Calculated properties

low-density a-InGaZnO4 (ρ = 4.75 g/cm³), O atom (neighbours Zn at 1.98 Å (which has 4 O), Zn at 2.06 Å (5 O), In at 2.10 Å (5 O), In at 2.16 Å (5 O)), defect-free, melt-quenched sample 6, broadened by 1 eV, energy scale aligned to the experimental peak of ZnO; r2SCAN with half a core hole (remark: not checked against measurements; a learned potential made the glass); maximum cross-section σ_max of the 1st of 3 O K-edge absorption peaks: 1.03 Mb; O K-edge absorption cross section at the 2nd of 3 peaks: 0.82 Mb; O K-edge XANES peak cross-section (peak 3 of 3): 0.76 Mb
amorphous In-Zn mixed oxide with a molar In-to-Zn ratio of 2:1, O atom (neighbours Zn at 1.92 Å (which has 3 O), In at 2.06 Å (6 O), In at 2.09 Å (4 O); 2.63 Å from the defect) at an O vacancy (charge +2; the missing O was bonded to 3 In; nearest metals In at 2.4 Å, In at 2.5 Å, Zn at 2.8 Å, In at 3.2 Å and In at 3.4 Å), spectral broadening 1 eV, measured ZnO peak used as the energy calibration standard; r2SCAN with half a core hole (remark: not checked against measurements; a learned potential made the glass); maximum cross-section σ_max of the 1st of 2 O K-edge absorption peaks: 1.19 Mb; O K-edge absorption cross section at the 2nd of 2 peaks: 0.70 Mb
amorphous In-Zn mixed oxide with a molar In-to-Zn ratio of 1:2, O atom (neighbours In at 2.13 Å (which has 6 O), In at 2.17 Å (5 O), In at 2.27 Å (6 O), In at 2.27 Å (6 O)), defect-free, melt-quenched sample 3, broadened by 1 eV, energy scale aligned to the experimental peak of ZnO; r2SCAN with half a core hole (remark: not checked against measurements; a learned potential made the glass); maximum cross-section σ_max of the 1st of 2 O K-edge absorption peaks: 1.13 Mb; O K-edge absorption cross section at the 2nd of 2 peaks: 1.24 Mb
amorphous Ga-Zn mixed oxide with a molar Ga-to-Zn ratio of 1:1, O atom (neighbours Ga at 1.83 Å (which has 4 O), Ga at 1.88 Å (4 O), Ga at 1.90 Å (4 O)), defect-free, melt-quenched sample 6, broadened by 1 eV, energy scale aligned to the experimental peak of ZnO; LAK with a full core hole on r2SCAN geometries (remark: not checked against measurements; a learned potential made the glass); maximum cross-section σ_max of the 1st of 2 O K-edge absorption peaks: 0.97 Mb; O K-edge absorption cross section at the 2nd of 2 peaks: 0.92 Mb
amorphous In-Ga mixed oxide with a molar In-to-Ga ratio of 1:2, O atom (neighbours Ga at 1.84 Å (which has 4 O), Ga at 2.08 Å (5 O), In at 2.11 Å (6 O)), defect-free, melt-quenched sample 7, broadened by 1 eV, energy scale aligned to the experimental peak of ZnO; r2SCAN with a full core hole (remark: not checked against measurements; a learned potential made the glass); maximum cross-section σ_max of the 1st of 3 O K-edge absorption peaks: 1.22 Mb; O K-edge absorption cross section at the 2nd of 3 peaks: 0.69 Mb; O K-edge XANES peak cross-section (peak 3 of 3): 0.54 Mb
amorphous In-Ga oxide (In:Ga = 3:1), O atom (neighbours Ga at 1.85 Å (which has 4 O), In at 2.14 Å (5 O), In at 2.18 Å (5 O); 2.61 Å from the defect) at an O vacancy (charge 0; the missing O was bonded to 3 In and 1 Ga; nearest metals In at 1.5 Å, In at 2.4 Å, Ga at 2.5 Å, In at 2.6 Å and In at 2.8 Å), 1 eV broadening, energy scale calibrated to ZnO's measured peak; r2SCAN with a full core hole (remark: not checked against measurements; a learned potential made the glass; it may ionize in a larger cell; includes a lasting rearrangement of the glass); maximum cross-section σ_max of the 1st of 3 O K-edge absorption peaks: 1.04 Mb; O K-edge absorption cross section at the 2nd of 3 peaks: 0.81 Mb; O K-edge XANES peak cross-section (peak 3 of 3): 0.45 Mb
amorphous In-Ga mixed oxide with a molar In-to-Ga ratio of 1:5, O atom (neighbours Ga at 1.87 Å (which has 5 O), Ga at 1.94 Å (5 O), In at 2.08 Å (5 O)), defect-free, melt-quenched sample 6, broadened by 1 eV, energy scale aligned to the experimental peak of ZnO; r2SCAN with half a core hole (remark: not checked against measurements; a learned potential made the glass); maximum cross-section σ_max of the 1st of 4 O K-edge absorption peaks: 0.72 Mb; O K-edge absorption cross section at the 2nd of 4 peaks: 0.89 Mb; O K-edge XANES peak cross-section (peak 3 of 4): 0.79 Mb; photoabsorption cross-section σ at O K-edge peak 4 of 4: 0.97 Mb
amorphous Ga-Zn mixed oxide with a molar Ga-to-Zn ratio of 2:1, O atom (neighbours Ga at 1.91 Å (which has 4 O), Ga at 1.97 Å (4 O), Ga at 2.09 Å (5 O), Zn at 2.25 Å (4 O); 2.0 Å from the defect) at an O vacancy (charge +2; the missing O was bonded to 2 Ga and 1 Zn; nearest metals Zn at 1.9 Å, Ga at 1.9 Å, Ga at 3.0 Å, Zn at 3.3 Å and Ga at 3.5 Å), spectral broadening 1 eV, measured ZnO peak used as the energy calibration standard; LAK with a full core hole on r2SCAN geometries (remark: not checked against measurements; a learned potential made the glass); maximum cross-section σ_max of the 1st of 2 O K-edge absorption peaks: 1.31 Mb; O K-edge absorption cross section at the 2nd of 2 peaks: 0.64 Mb